DFT results

Formula & Symmetry & System & Functional & Remark & Result \\
\hline
Ti(N(CH3)2)2(C2H4)Cl adsorbed on Al-terminated Al3Ti(110) & - & - & rev-vdW-DF2 & - & total net Bader charge summed over the adsorbate atoms -1.66 e; ΔΦ upon adsorption (1 adsorbate per 1.87 nm²) -0.26 eV; largest harmonic frequency of the adsorbed species 3087 cm-1 \\
monoclinic HfO2 & P2_1/c & N_{i} defect, charge +2, spin 1/2, about C1 symmetry, nucleus: N with 2 O at 1.35 to 1.36 Å and 4 Hf at 2.40 to 2.93 Å, part of the defect and with the most spin & HSE06 hybrid DFT & - & spin-up minus spin-down p occupation in the atom's PAW sphere 0.504 electrons \\
O vacancy near the interface of SiO2 on Si-strained Si0.75Ge0.25(001) & - & 0.1 Å into the amorphous SiO2 from interface 1, total charge 0, reaction: Si-Si + H2 → Si-H + H-Si & r2SCAN meta-GGA & one path at one site in one model; only H's modes are counted; not checked against measurements & change in forward barrier height due to zero-point energy, for hydrogen -0.017 eV; ZPE(TS) − ZPE(initial state), D isotope -0.012 eV; change in reverse barrier height due to zero-point energy, H case -0.098 eV; ΔZPE of the reverse barrier with deuterium -0.069 eV; ZPE correction to ΔE_rxn with ordinary hydrogen (protium) 0.081 eV; zero-point energy correction to the reaction energy, with deuterium 0.057 eV \\
diamond cubic Si & Fd-3m & In on Si's site next to a vacancy of Si, in its lowest form at each charge & HSE06 hybrid DFT & - & lowest principal value of the elastic dipole tensor for q = +1, EF = E_VBM (positive = expansive) -15.1 eV; median eigenvalue of Pij for q = +1 and EF = Ev (positive = lattice expansion) -3.1 eV; highest principal component of the elastic dipole tensor, P_max (charge state +1, Fermi level at the valence band maximum, positive for expansion of the host) -3.1 eV \\
(2×2)-O/Ru(0001) (0.25 ML, hcp hollow) & - & N atom (in C2H6N; bonded to 2 C, and to 2 Ru of the surface) of the adsorbed product of the step Ti(NMe2)4 → Ti(NMe2)3* + NMe2*, adsorbate coverage of 0.99 per nm² & PBEsol ΔSCF on r2SCAN+rVV10 geometries & not checked against measurements; the product may have lower forms & N 1s core-level shift (CLS) from N bonded to 2 C and one Ti in an isolated TDMAT molecule, referred to the vacuum level by adding the adsorbate-free slab's work function 1.18 eV \\
polar orthorhombic (Pca21) HfO2 with La on 3.12% of the cation sites, Sc on 3.12% of the cation sites and compensating vacancies on 1.56% of the O sites & - & stress-free, one quasi-random Hf30LaScO63 cell, lowest unconstrained path found for polarization reversal in 32 formula units & DFT (PBEsol) & not checked against measurements & energy barrier for polarization reversal 49.1 meV per formula unit \\
regular network O atom close to the interface of amorphous HfO2 on amorphous InGa3Zn2O8 & - & 2.6 Å into the amorphous InGa3Zn2O8 from interface 2, total charge +1, reaction: O-H → H on another O, sought towards the channel's middle & r2SCAN + transition-state theory with a kT/h prefactor & one path at one site in one model; not checked against measurements & order of magnitude, log10(k/s⁻¹), of the forward rate with zero-point vibrational energy correction at 125 °C 7.6; order of magnitude, log10(k/s⁻¹), of the forward rate with zero-point vibrational energy correction at 400 °C 10.0 \\
carbon-bridged OSG (SiCOH) with bridging CH2:O = 1:3 (model Si32C16O48H32) & - & one CH4 molecule, in the transition state at the diffusion bottleneck of one model cell, within a ring of 8 silicon, 2 carbon and 6 oxygen atoms, centred 1.49 Å from the nearest atom of the undistorted glass, with a closest contact of 2.07 Å between H and H & r2SCAN+rVV10 & the glass is a bond-switching model & 13th highest guest harmonic frequency in the frozen-host approximation 210 cm-1; 14th highest guest harmonic frequency in the frozen-host approximation 200 cm-1 \\